HSE06 ΔSCF on r2SCAN+rVV10 geometries gives a C atom (in C9H24HfN3; bonded to 2 H, N and C; one of 3 alike) of the adsorbed product of the step O-H* + Hf(NEtMe)4 → O-Hf(NEtMe)3* + HNEtMe on hydroxylated monoclinic ZrO2(-111), with 4.5 bridging OH per nm² (coverage 0.75 per nm²) (remark: not checked against measurements; the product may have lower forms) a core-level C 1s binding-energy shift (relative to C bonded to 2 H, N and C in gaseous Hf(NEtMe)4) of -0.67 eV.
RPBE//r2SCAN+rVV10 predicts that the removal of one surface atom as RuO3(g) on initially bare Ru(10-10), after adsorbing 4.4 O per nm² (0.92 nm² cell) (remark: not checked against measurements; an upper bound; r2SCAN+rVV10's magnetism here may be an artefact) has a removal energy (at the easiest site found, with any ligands taken from the surface) of 6.68 eV.
r2SCAN molecular dynamics predicts that the Si primary knock-on atom (PKA) in silicon dioxide (α-quartz structure, bonded to 4 O, 180-atom cell at 0 K, kicked about 3° off the line of one of its bonds, away from that neighbour, 66° from pointing at a bonded neighbour, 68° from the c axis, on a line that passes 1.4 Å from the Si atom 4.7 Å ahead) has a farthest excursion of the struck atom (after a recoil of 11.9 eV) of 1.86 Å, a farthest excursion of the struck atom (after a recoil of 14.3 eV) of 2.03 Å, a farthest excursion of the struck atom (after a recoil of 17.2 eV) of 2.24 Å, a farthest excursion of the struck atom (after a recoil of 20.6 eV) of 2.52 Å, a farthest excursion of the struck atom (after a recoil of 24.8 eV) of 2.93 Å and a farthest excursion of the struck atom (after a recoil of 29.7 eV) of 3.50 Å.
transition-state theory on rev-vdW-DF2//r2SCAN+rVV10 gives the reaction ZnEt2 → C4H9Zn* + H* (by C-H scission; ZnEt2 = diethylzinc) at a full inhibitor layer of aniline (bound by aniline → C6H6N* + ½ H2; 2.6 per nm²) on bare Mo(110) (1.54 nm² cell, gas at 10 Pa) (remark: not checked against measurements; its electronic state is in doubt; the inhibitors move aside, over an unknown barrier; with estimated vibrations) a log10 of the rate constant of the reaction from the adsorbed state in s⁻¹ (250 °C) of -5.5.